Computed values

DFT (PBEsol) gives Ba5 P4 [Pnma] (+1.6% uniaxial strain along [001], other dimensions held) (remark: doubtful) an electron effective mass of 1.45 electron masses. PBE+D3(BJ) gives Nb1 S4 Sc1 [P2/m] (+1.5% biaxial strain in the (100) plane) a density of states within about 0.2 eV of the Fermi level of 0.122 states/eV per atom, an energy relative to the unstrained cell of 3.782 meV/atom and a mean in-plane stress, positive in tension of 2.200 GPa. DFT-LDA predicts that O9 Sr3 Ti2 Zr1 [P-3m1] (+3% uniaxial strain along [0001]) has a lattice constant a of 5.521 Å, a lattice constant c of 7.046 Å, a density of 5.301 g/cm³, a mean distance to the nearest neighbour of 2.102 Å, a shortest distance from Sr to its first shell of neighbours of 2.724 Å and a longest distance from Sr to its first shell of neighbours of 2.998 Å. PBE+D3(BJ) gives S8 Ta3 W1 [Imm2] (+1.2% biaxial strain in the (010) plane) a computed band gap of 0.0 eV. DFT (PBEsol) predicts that chalcopyrite CGSe (at 2 GPa) has a lowest optical phonon at the zone centre (negative if imaginary) of 58.47 cm⁻¹. r²SCAN+rVV10 predicts that strontium zirconium trioxide [R3m] (remark: doubtful: it includes the strain energy of another functional's geometry) has an energy relative to the Amm2 structure of -0.07 meV/atom. DFT (PBEsol) gives Co3 Fe2 Ni2 Pt1 [Pmmm] (-2% biaxial strain in the (001) plane) a magnetic moment of 1.5 μB per atom. DFT (PBE) predicts that Cr10 Er5 Ge10 Pr4 [Immm] has a lattice constant a of 5.792 Å, a lattice constant b of 13.63 Å and a lattice constant c of 14.42 Å. DFT (PBEsol) gives Ca1 Na2 Se2 [Ibam] a lowest optical phonon at the zone centre (negative if imaginary) of -77.44 cm⁻¹, a mean electronic relative permittivity of 4.155 and a long-wavelength refractive index (mean over directions) of 2.038. DFT (PBE) predicts that Co3 Ir1 Si4 [R3] has a volume of 12 Å³ per atom. DFT (PBEsol) gives Al2 In1 P3 [P3m1] a transverse speed of sound in a polycrystal of 3.497 km/s and an elastic Debye temperature of 414.1 K. DFT (PBE) gives Nb1 Ta1 [Cmmm] (remark: without LO-TO splitting) a highest zone-center phonon of 164 cm⁻¹. PBE+D3(BJ) gives Nb1 S8 W3 [P-6m2] (+2% uniaxial strain along [0001]) a mean transverse strain of -0.057 %. DFT (PBE) predicts that scheelite-type silver pertechnetate [I4_1/a] (+3% uniaxial strain along [001], other dimensions held) has an energy relative to the unstrained cell of 1.769 meV/atom and a uniaxial stress, positive in tension of 1.205 GPa. DFT (PBEsol) gives Cd2 Mg1 Se1 Te2 [Cm] (-1.5% uniaxial strain along [010]) a lowest optical phonon at the zone centre (negative if imaginary) of 35.80 cm⁻¹. DFT (PBE) predicts that niobyl phosphate [P4/nmm] (-3% biaxial strain in the (001) plane, other dimensions held) has an energy relative to the unstrained cell of 26.43 meV/atom and a mean in-plane stress, positive in tension of -11.21 GPa.